Al2O3, recoiling Al atom, corundum structure, bonded to 6 O, 190-atom cell at 0 K, kicked along [0.57 0.43 -1 -0.31], 3° from pointing at a bonded neighbour, on a line that passes 0.1 Å from the O atom 1.9 Å ahead; r2SCAN molecular dynamics; maximum displacement of the primary knock-on atom after a recoil of 11.9 eV 0.75 Å; maximum displacement of the primary knock-on atom after a recoil of 17.2 eV 0.85 Å; maximum displacement of the primary knock-on atom after a recoil of 20.6 eV 0.91 Å; maximum displacement of the primary knock-on atom after a recoil of 24.8 eV 0.97 Å; maximum displacement of the primary knock-on atom after a recoil of 29.7 eV 1.04 Å; maximum displacement of the primary knock-on atom after a recoil of 35.7 eV 1.12 Å